{"compound": "H-covered (11-20) surface of 4H-SiC", "system": "reaction SiH2(g) + H* → SiH3* (insertion in a surface bond) at a surface Si atom, 1.07 nm² cell", "method": "HSE06-D3(BJ)//r2SCAN+rVV10", "remark": "not checked against measurements; a structure isn't fully relaxed", "ΔETS with reactants at infinite separation as reference [eV]": -1.08}
{"compound": "amorphous SiO2 surface carrying 4.1 × 10¹⁴ OH/cm²", "system": "band of the antisymmetric Si-O stretch of O bonded to two Si (one mode per cell) at the reacting site after the step O-H* + Si(nPr)Cl3 → O-Si(nPr)Cl2* + HCl, 1.5 nm² cell", "method": "rev-vdW-DF2", "remark": "such values missed their lab check in r2SCAN+rVV10; one small patch, and a learned potential made the glass; the product may have lower forms", "harmonic vibrational wavenumber ν̃ [cm⁻¹]": 1107}
{"compound": "N on O's site in amorphous InGaZnO4 of low density (5.24 g/cm³)", "system": "at an O site originally bonded to Ga at 1.81 Å, Ga at 1.86 Å, Zn at 2.00 Å, Fermi level at the conduction band minimum, against ½N2 and ½O2", "method": "HISS", "remark": "a learned potential made the glass; not checked against measurements, and a related check on crystals missed; one site in one model; includes a lasting rearrangement of the glass", "energy required to form the defect in charge state +1 [eV]": 6.84}
{"compound": "BN adsorbate on the silicon-terminated (112) face of tetragonal-phase MoSi2", "method": "rev-vdW-DF2", "remark": "this method missed its lab check", "formation energy w.r.t. BH3(g) + NH3(g) + H2(g) [eV]": -0.55}
{"compound": "SiH3(NiPr2) adsorbed on amorphous Al2O3 with 7.2 F per nm²", "system": "coverage 0.90 per nm², intact", "method": "r2SCAN+rVV10", "remark": "one small patch, and a learned potential made the glass; the surface is metastable, as it has a lower form; a bond of the surface opens", "minimum N-Al distance between adsorbate N and surface Al [Å]": 2.12, "largest change in silicon-nitrogen bond length on adsorption [Å]": 0.097, "largest change in carbon-nitrogen bond length on adsorption [Å]": 0.084, "largest change in silicon-hydrogen bond length on adsorption [Å]": -0.015}
{"compound": "HZO", "space_group": "No. 65", "system": "Al_i defect, in the growth that favours it most, with chemical potentials relative to the elements of -0.49 eV for Al", "method": "r2SCAN with HSE06 band edges + a polaron self-interaction correction", "remark": "a lower state may be missing; the host itself is unstable; the chemical potentials are unsure; not checked against measurements", "defect formation energy ΔHD,q (q = +2, EF = EV) [eV]": -5.75}
{"compound": "otherwise H-terminated Si(110)", "system": "band of the Si-H stretch of SiH bonded to three Si (3 modes per cell) at the reacting site before the step Cl* + H* → HCl(g) (at two bonded surface atoms (Si-Cl and Si-H)), 1.3 nm² cell", "method": "DFT (PBEsol)", "remark": "not checked against measurements; rough, from few k-points", "infrared band strength per cell, summed over the two in-plane axes [km/mol]": 130}
{"compound": "WH* + * → W* + H* on W(110), with * a surface site", "method": "harmonic transition-state theory on RPBE//rev-vdW-DF2", "log10 of the forward rate constant in s⁻¹ at 200 °C": 11.8, "log10 of the forward rate constant in s⁻¹ at 300 °C": 12.0, "log10 of the forward rate constant in s⁻¹ at 400 °C": 12.2, "log10 of the reverse rate coefficient in s⁻¹ per surface site at 300 °C, for unit coverages of the reacting species": 9.7}
{"compound": "a free-standing (111) film of 5 cation layers cut from polar orthorhombic (Pca21) ZrO2", "system": "polar axis c, with 2 × (F⁻ added on the positive face and O replaced by F on the negative face) per 46 Å² cell", "method": "one-shot HSE06 on r2SCAN+rVV10 orbitals and geometries", "remark": "not checked against measurements; the k-mesh can miss a band edge", "electron affinity of the P+ face measured from the bulk EC [eV]": 1.77, "electron affinity from the bulk CBM at the negative polar surface [eV]": 1.75}
{"compound": "ruthenium", "space_group": "No. 194", "system": "Hf_Ru defect", "method": "RPBE on r2SCAN geometries", "remark": "not checked against measurements", "solution energy of Hf relative to bulk Hf [eV]": -0.57}
{"compound": "amorphous indium-zinc oxide (1:3 In:Zn)", "system": "In atom (bonded to 5 O; to 6 O without the defect; 2.61 Å from the defect) at an O vacancy holding one H (charge +1; as H on metal; the missing O was bonded to 2 In and 2 Zn; nearest metals Zn at 1.8 Å, Zn at 2.3 Å, In at 2.5 Å, In at 2.6 Å and Zn at 2.8 Å)", "method": "LAK on r2SCAN geometries", "remark": "such values missed their lab check, which had only other elements; a learned potential made the glass", "C_Q (e²qQ/h) of ¹¹⁵In [MHz]": 345}
{"compound": "Mo", "space_group": "Im-3m", "system": "C-C pair (interstitial C), 108-site supercell, 2.86 Å apart, sharing 2 host neighbours, each C beside 6 Mo", "method": "DFT (r2SCAN)", "change in total relaxation volume on association of the two defects [Å3]": -0.8, "greatest distance moved by a host atom [Å]": 0.43, "C Bader charge [e]": -1.47, "d_min(C-Mo) [Å]": 1.97}
{"compound": "Co/Si-terminated CoSi2(110) with adsorbed C2H6", "method": "detailed balance with unit sticking on r2SCAN+rVV10//rev-vdW-DF2", "remark": "the same calculation in rev-vdW-DF2 missed its lab check on binding energies", "log10 of the desorption rate constant in s⁻¹ at 200 °C": 11.2, "log10 of the desorption rate constant in s⁻¹ at 300 °C": 11.6, "log10 of the desorption rate constant in s⁻¹ at 400 °C": 11.9}
{"compound": "platinum silicide (101)", "space_group": "No. 62", "system": "outer planes as cut: Pt/Pt/Pt2/Si at depths of 0.0/0.1/1.6/1.8 Å, axes: 5.7 × 3.6 × 6.0 Å", "method": "RPBE//rev-vdW-DF2", "remark": "not checked against measurements", "work function Φ [eV]": 4.38, "experiment": "PtSi (Pnma): work function 4.97 eV"}
{"compound": "[Co(NH3)(H2O)5]2+ in water", "system": "octahedral, quartet", "method": "B3LYP-D4/C-PCM with 12 explicit outer waters", "average bond distance between cobalt and ammine nitrogen [Å]": 2.127, "mean bond length ⟨Co–Ow⟩ [Å]": 2.156, "no. of H-bonds donated to outer H₂O": 11, "count of accepted hydrogen bonds from outer-sphere water": 4}
{"compound": "Ga2O3 in the amorphous phase", "system": "O atom (of a hydroxyl; neighbours Ga at 1.84 Å (which has 4 O), Ga at 2.10 Å (5 O); H at 1.003 Å; 1.0 Å from the defect) at interstitial H (charge -1; as a hydroxyl; nearest metals Ga at 2.5 Å, Ga at 2.5 Å, Ga at 2.8 Å, Ga at 3.0 Å and Ga at 3.0 Å)", "method": "r2SCAN ΔSCF", "remark": "a learned potential made the glass; metals trap two of the electrons, and in HSE06 such forms are almost never as stable as charge +1; includes a lasting rearrangement of the glass; without the cell's charged background, about 0.2 eV higher per unit of positive charge", "O 1s core-level binding energy shift relative to the O average in the defect-free film [eV]": 0.53}